First-principles data

Formula, Symmetry, System, measured, Functional, Remark, Result
Al₄As₃Sb, "Amm2, No. 38", -, -, vdW-DF-C09, -, calculated smallest direct gap 0.833 eV
epsilon-FeSi, P213, -, -, SevenNet-0 (machine-learned potential), -, volume 11 Å³ per atom
Sr2ZrRuO6, I4/m, -, -, DFT (PBE), -, density of states within about 0.2 eV of the Fermi level 0.257 states/eV per atom; spin polarisation near the Fermi level -98.04 %; largest spin moment on one atom 1.217 μB
RuPd, Pm-3m, -, -, r2SCAN meta-GGA, -, density 11.93 g/cm³; mean distance to the nearest neighbour 2.657 Å; lattice constant a 3.069 Å; shortest distance from Ru to another atom 2.657 Å
BaBiSe2Br, I4mm, -, -, DFT (PBEsol), -, density 5.614 g/cm³; mean distance to the nearest neighbour 3.018 Å; lattice constant a 4.851 Å; lattice constant c 14.68 Å; mean distance from the Se site to its 2 nearest neighbours 2.756 Å
NbNi4Sn, F-43m, on the lattice of ZrNi4Sn, -, rev-vdW-DF2, -, magnetic moment 0.1 μB per atom
HfMo3N4, Cmmm, -, -, DFT (PBE), -, density 10.27 g/cm³; mean distance to the nearest neighbour 2.186 Å; lattice constant a 6.125 Å; lattice constant b 8.756 Å; lattice constant c 3.149 Å; mean distance from the Mo site to its 6 nearest neighbours 2.193 Å
Hf5ZrC2N4, P-3m1, -, -, r2SCAN meta-GGA, doubtful: it includes the strain energy of another functional's geometry, formation energy -1.6 eV per atom
LiHgB₂C₂, "P3̄m1, No. 164", -, -, DFT (PBE), -, density 6.414 g/cm³; mean distance to the nearest neighbour 1.917 Å; lattice constant a 2.767 Å; lattice constant c 9.887 Å; mean distance from the Hg site to its 18 nearest neighbours 3.309 Å
MgGeZn₂O₄, "Pm, No. 6", -, -, RPBE, -, volume 14 Å³ per atom
Sc₂In, "P6₃/mmc, No. 194", (101̄0) in-plane biaxial strain of -3.6%, -, DFT (PBEsol), -, calculated band gap 0.0 eV
TlAlH₄, "I4/mcm, No. 140", -, -, CHGNet 0.3.0 (machine-learned potential), -, volume 12 Å³ per atom
BaSr₂V₆O₁₅, "C2, No. 5", -, -, PBE+U, -, lattice constant a 16.55 Å; lattice constant b 3.918 Å; lattice constant c 9.540 Å; β of the conventional cell 102.1 °
Fe, Fm-3m, -, "Fe (Im-3m): longitudinal speed of sound 5900 m/s (298 K), transverse speed of sound 3240 m/s (293 K); Fe (phase not stated): Debye temperature 470 K (mostly from low-temperature calorimetry); Fe (α, Im-3m): Poisson's ratio 0.28 (293 K)", DFT-LDA, doubtful, elastic constant C44 290.9 GPa; Poisson's ratio (Hill average) 0.253; longitudinal speed of sound in a polycrystal 8.077 km/s; transverse speed of sound in a polycrystal 4.643 km/s; elastic Debye temperature 721.1 K
Ru2Co5Ge2Si2, P3m1, -, -, DFT (PBEsol), -, volume 12 Å³ per atom
Ga₂TeSe, "P6̄m2, No. 187", -, -, PET-OMat-S+D3(BJ) (machine-learned potential), -, volume 27 Å³ per atom
W3MoSe4Te3S, Pm, +3.38% shear strain between [100] and [010], -, PBE+D3(BJ), doubtful, electron effective mass 0.46 electron masses
Mo₄SSe₇, "Pm, No. 6", -2.4% [100] uniaxial strain, -, rev-vdW-DF2, -, volume 20 Å³ per atom
Re₃Ir, "I4/mmm, No. 139", (001) in-plane biaxial strain of +2%, -, DFT (PBEsol), -, "density of states within about 0.2 eV of the Fermi level 0.807 states/eV per atom; mean Fermi velocity 5.387 10⁵ m/s; energy relative to the unstrained cell 23.10 meV/atom; mean in-plane stress, positive in tension 12.04 GPa"
Hg₃Cd₃SeTe₅, "P3m1, No. 156", -, -, PET-OMat-S (machine-learned potential), -, formation energy -0.3 eV per atom
Ba₃TaTi₂O₉, "P4/mmm, No. 123", under 6 GPa, -, r2SCAN meta-GGA, -, change in volume -3.141 %
TiCo₂Al, "P4/mmm, No. 123", -, -, DFT (PBE), -, density of states within about 0.2 eV of the Fermi level 0.542 states/eV per atom; mean Fermi velocity 3.053 10⁵ m/s; spin polarisation near the Fermi level 42.14 %; shear modulus (Hill average) 90.57 GPa; Young's modulus (Hill average) 231.2 GPa; elastic constant C11 300.3 GPa
MgZnAl4O8, Cm, -, -, SCAN, doubtful: it includes the strain energy of another functional's geometry, formation energy -3.0 eV per atom
WS₃, "P6/mmm, No. 191", under 4 GPa, -, DFT (PBE), -, density of states within about 0.4 eV of the Fermi level 0.517 states/eV per atom